CCSD(T)//ωB97X-D3(BJ) run on gas-phase dissociative ionization e⁻ + HfCpF → HfF + Cp⁺ + 2 e⁻ (remark: not checked against measurements) finished: 0 K thermochemical limit for the reaction = 12.62 eV
r2SCAN run on a-InGaZnO4, O atom (bonded to 1 In, 1 Ga and 2 Zn; 2.91 Å from the defect) at an O vacancy holding two H (charge 0; as two H on metals; the missing O was bonded to 3 In and 1 Zn; nearest metals In at 1.8 Å, Zn at 2.0 Å, In at 2.2 Å, In at 2.6 Å and Ga at 3.5 Å) (remark: not checked against measurements; a learned potential made the glass; includes a lasting rearrangement of the glass; with the core hole its sign may differ) finished: initial-state O 1s core-level shift (CLS) from the mean O binding energy in the defect-free film = -0.06 eV, initial-state ΔBE(O 1s) vs. the same atom without the defect = -0.08 eV
HSE06 run on Hf-for-Mo substitution in a freestanding 2H-phase MoS2 monolayer (remark: such values missed their lab check) finished: (−/2−) thermodynamic transition level above the valence band edge = 1.83 eV, (−/2−) thermodynamic transition level below the conduction band edge = 0.39 eV, absolute (-1/-2) transition level (vacuum level = 0) = -4.54 eV
one-shot HSE06 on r2SCAN+rVV10 orbitals and geometries run on slab model of the orthorhombic Pca21 HfO2 (001) surface (free-standing, 4 cation layers), c as the polar axis, unpassivated, surface polarity assigned as cleaved (remark: not checked against measurements; the film left that phase as it relaxed, and what it became depends on the search) finished: slab energy in excess of the bulk crystal divided by the total area of both surfaces = 1.437 J/m^2, total energy relative to the bulk m-phase (P21/c) = 659.3 meV per cation
r2SCAN ΔSCF on r2SCAN+rVV10 geometries run on α-Al2O3 (0001) (hydroxylated, bridging OH: 15.3 nm⁻²), surface O atom (bonded to 2 Al, and to Zr of the adsorbate; accepting an H bond from O; level with the adsorbate-free surface's top heavy atom) beside the adsorbed product of the step O-H* + Zr(NMe2)4 → O-Zr(NMe2)3* + HNMe2, at a coverage of 0.73/nm² (remark: its lab check passed, but had no case like this; the product may have lower forms) finished: O 1s BE (vs. E_vac of the adsorbate-free surface, one-point calibration to experiment) = 533.51 eV, binding energy offset of the oxygen 1s photoemission peak from the substrate's own peak = -0.73 eV, initial-state contribution to the substrate-referenced oxygen 1s binding-energy shift = -0.47 eV, O 1s XPS shift due to final-state effects, measured from the substrate's own peak = -0.26 eV
RPBE ΔSCF on r2SCAN+rVV10 geometries run on O-covered Ir(111) (0.25 ML, fcc sites, 2×2), N atom (in N2; bonded to N) of reacted N2O (split into N2 (on Ir) and O (on Ir)), at a coverage of 0.98/nm² (remark: other products may be lower) finished: Fermi-referenced N 1s XPS binding energy calibrated to a single measured peak = 398.86 eV
detailed balance with unit sticking on rev-vdW-DF2 run on CH3CHNCH3* on Al/Ir-terminated IrAl(110) (remark: this method missed its lab check on binding energies) finished: log10 of the desorption rate constant in s⁻¹ at 200 °C = 3.8, log10 of the desorption rate constant in s⁻¹ at 300 °C = 6.4, log10 of the desorption rate constant in s⁻¹ at 400 °C = 8.2
r2SCAN+rVV10 run on amorphous Si2N2O with NH2, OH and NH surface densities of 1.7, 3.4 and 3.4 nm⁻², respectively, etch step (*NH)(*O)SiF2 + HF(g) + H2O(g) → (*O)SiF3···*NH2 + H2O(g) (HF adding across the Si-N back bond, with H2O as the proton's relay; once the site has reacted with 1 HF), site: Si, initial bonds (Å): F 1.58, F 1.60, O 1.62, N 1.68, cell area (nm²): 1.18 (remark: its edge-sharing tetrahedra may be unusually reactive; one patch of a glass that a learned potential made; one site of one small amorphous model; other bonds change too; the surface is metastable, as it has a lower form) finished: length of the newly formed Si–F bond in the product = 1.67 Å, length of the newly formed N–H bond in the product = 1.02 Å